DFT results

## In₅GaAs₂P₄ (Pm)
WC results
effective mass of electrons: 0.04 m_0

## rock-salt CsCl(001) surface (Fm3̄m), 3.4 Å film
DFT-PBEsol results
ionization potential (IP): 5.70 eV
lab value: CsCl (Pm-3m): ionisation energy = 7.71 eV (photoelectric threshold)

## CsRb₃Au₇Sn₂ (R3m)
PET-OMat-S (machine-learned potential) results
B_0: 33 GPa

## Ga6As2PSb3 (P31m)
DFT (r2SCAN) results
formation energy from the elements: -0.29 eV per atom